α-Ga2O3 (R-3c), Si on Ga's site, charge +1, no free-carrier scattering, 1e20 defects/cm³, averaged over directions by PBEsol (partly with r2SCAN force constants) + T-matrix and Boltzmann transport (remark: the same calculation in r2SCAN missed its lab check on dopants that give free carriers; the defect's scattering is probably a little low) -> phonon heat conductivity at a temperature of 200 K 24.0 W/m-K, phonon heat conductivity at a temperature of 400 K 10.5 W/m-K, phonon heat conductivity at a temperature of 600 K 6.89 W/m-K